Computed values

Within DFT-r2SCAN, a (221)-oriented surface of antiperovskite AuCa3N is found to have a surface energy of 0.87 J/m².

A (20-21)-oriented surface of PdMgEr (P-62m) was studied in DFT-r2SCAN, where its surface energy equals 1.15 J/m².

Within DFT-r2SCAN, a (001)-oriented surface of TaTi2Sr2KN6 (P4/nmm) is found to have a surface energy of 0.22 J/m².

The (131) surface of Ba3Cu2ScInO5Te2 (Cmmm) was studied in DFT-r2SCAN (remark: may be polar), where its surface energy equals 0.69 J/m².

A (112)-oriented surface of Cu2AgSbSe4 (I-42m) was studied in DFT-r2SCAN, where its surface energy equals 0.31 J/m².

A (0001)-oriented surface of CuYSb (P-6m2) was studied in DFT-r2SCAN, where its surface energy equals 1.32 J/m².

The (101) surface of ScNiAl (Imma) (no spin) was studied in DFT-r2SCAN, where its surface energy equals 1.73 J/m².

Within r²SCAN+U+rVV10, a (01-1)-oriented surface of V2PdO6 (P-1) (remark: perhaps lowered by a distortion) is found to have a surface energy of 0.47 J/m².

Within DFT-r2SCAN, the (010) surface of TiWBC (Cmcm) is found to have a surface energy of 1.81 J/m².

Within DFT-r2SCAN, a (10-11)-oriented surface of Ba3GeO (R-3) (remark: perhaps lowered by a distortion) is found to have a surface energy of 0.21 J/m².

Within DFT-r2SCAN, a (310)-oriented surface of Al9Ir3Sc2 (Cmcm) is found to have a surface energy of 1.67 J/m².

A (201)-oriented surface of Sn5BiSe6 (P21/m) was studied in rev-vdW-DF2 (remark: perhaps lowered by a distortion), where its surface energy equals 0.38 J/m².